DFT results

* orthorhombic AlO(NO3) (Pnma): an optimally tuned hybrid theoretical band gap 7.12 eV
* hexagonal Zr3Ta3OsSi2 (P-62m): r2SCAN theoretical band gap 0.00 eV
* Pb3(PO4)2 (P3): r2SCANh theoretical band gap 4.49 eV
* GdO2 (C2/m): HSE06 theoretical band gap 5.51 eV
* triclinic CsBiMoSe5 (P1): r2SCAN theoretical band gap 0.44 eV
* monoclinic Bi2PdHfO6 (P21/c): r2SCAN+rVV10 theoretical band gap 1.23 eV
* rhombohedral Be2(BO3)F (R32): HSE06 theoretical band gap 8.22 eV
* NbCrPt5 (Pm): r2SCAN theoretical band gap 0.00 eV
* monoclinic ZnRu2O5 (C2/c): r2SCAN theoretical band gap 0.00 eV
* tetragonal Li2Ca3LaNi2N4 (P-4): r2SCAN theoretical band gap 0.00 eV
* orthorhombic ZnTe2O3F4 (Pmn21): G0W0 with spin-orbit coupling theoretical band gap 5.89 eV
* monoclinic Mg2Fe2SnRu2O12 (C2/m): HSE06 theoretical band gap 0.72 eV
* KNO3 phase IV: r2SCAN theoretical band gap 3.96 eV
* monoclinic GdMoO5 (P21/c): HSE06 theoretical band gap 3.76 eV
* cubic CsP2N3F2 (P4332): HSEsol theoretical band gap 5.23 eV
* tetragonal NaBH4 (P42/nmc): HSE06 theoretical band gap 7.62 eV
* V4MnFe2 (P4/mmm): r2SCAN theoretical band gap 0.00 eV
* MnCoAsF (Pmmn): r2SCAN+rVV10 theoretical band gap 0.00 eV
* rhombohedral CaNbO3 (R3c): r2SCAN theoretical band gap 0.00 eV
* LaBiO2 (P21/m): r2SCAN+rVV10 (remark: without spin-orbit coupling) theoretical band gap 0.08 eV
* beta-cristobalite AlPO4: DD-r2SCANH theoretical band gap 10.57 eV [experimental value: AlPO4 (phase not stated): optical gap = 8.1 eV]
* monoclinic Ru5B2 (Cm): r2SCAN theoretical band gap 0.00 eV
* triclinic Cu2FeF6 (P-1): r2SCAN+U theoretical band gap 0.42 eV
* orthorhombic CaB2H8 (Pmna): r2SCAN theoretical band gap 1.13 eV
* hexagonal HfO(CO3) (P-62m): r2SCAN+rVV10 theoretical band gap 5.07 eV
* rhombohedral WNi3P5 (R3m): r2SCAN+rVV10 theoretical band gap 0.00 eV
* monoclinic Na2TeI6 (P21/c): HSE06 theoretical band gap 2.32 eV
* monoclinic PdSc2O4 (P21/c): r2SCAN theoretical band gap 0.00 eV
* orthorhombic CaSc3O5 (Cmcm): r2SCAN theoretical band gap 0.00 eV
* trigonal Zn2AlAsO6 (P-31m): r2SCAN+rVV10 theoretical band gap 3.34 eV
* hexagonal RbTaS3 (P63mc): HSEsol theoretical band gap 0.83 eV
* hexagonal Zr3Mo2Co2Si2 (P-6m2): r2SCAN theoretical band gap 0.00 eV